formula & space group & case & functional & remark & energy of substitution [eV] \\
\hline
β-Mn3Al9Si & - & Ag_Mn, 1 in 6 & DFT-r2SCAN & - & 2.06 \\
Co2Zr3Si4 & C2/m & Sc_Zr (13-fold site), 1 in 9 & vdW-DF2 & - & -0.14 \\
MgPbSnS3 & P3m1 & Ag_Sn (site 1 of 2), 1 in 8 & MACE-MPA-0 (machine-learned potential) & - & 0.53 \\
1T-hafnium(IV) sulfide & - & Zn_Hf, 1 in 9 & r²SCAN+D3(BJ) & - & 6.26 \\
RbKPb2I6 & R3 & Se_I (site 1 of 2), 1 in 18 & DFT-r2SCAN & - & 2.01 \\
Sr4MgZn3 & Pmm2 & Ca_Sr (next to 7 Zn), 1 in 16 & PET-OMat-S (machine-learned potential) & - & 0.01 \\
Ta4AuC2As & P-6m2 & Si_As, 1 in 4 & DFT-HSE06 & - & 0.43 \\
Nb3Cu2 & I4/mmm & W_Nb (next to 2 Cu and 12 Nb), 1 in 15 & DFT-PBEsol & - & -0.09 \\
strontium orthogermanate (Sr2GeO4) & P2_1/c & Pd_Ge, 1 in 4 & DFT-HSE06 & doubtful: it includes the strain energy of another functional's geometry & 7.18 \\
zinc-blende mercury(II) selenide & - & S_Se, 1 in 27 & PET-OMAD-S (machine-learned potential) & - & 0.05 \\
α-iron disilicide & - & Be_Si, 1 in 16 & DFT-r2SCAN & - & -0.06 \\
InAl2As3 & Pmn2_1 & Ga_In, 1 in 4 & SevenNet-l3i5 (machine-learned potential) & - & -0.32 \\
Ta2Ni3Zn & P6_3/mmc & W_Ta, 1 in 12 & DFT-HSE06 & doubtful: the cells may differ in a second way, such as a distortion that only some of them made, so their differences needn't come from the stated change & 0.32 \\
Ta4Cr2C3 & P3m1 & W_Ta (site 4 of 4), 1 in 16 & WC & doubtful: it includes the strain energy of another functional's geometry & 0.65 \\
LaIr2SnGe & Cmme & Pt_Ir (5-fold site), 1 in 12 & mBEEF & doubtful: it includes the strain energy of another functional's geometry & -0.89 \\
tribarium tungstate (Ba3WO6) & C2/m & As_O (3-fold site), 1 in 24 & DFT-HSE06 & doubtful: it includes the strain energy of another functional's geometry & 5.07 \\